Calculated properties

## Sc(MeCp)3 adsorbed on α-cristobalite SiO2(101) with 4.9 single silanols per nm², molecular adsorption, coverage 0.61 nm⁻²
r2SCAN+rVV10 results
remark: partly dissociated, with a bond stretched by over 18%
largest adsorption-induced change in Sc-C bond length: 1.369 Å
largest change in C–C bond distance upon adsorption: -0.023 Å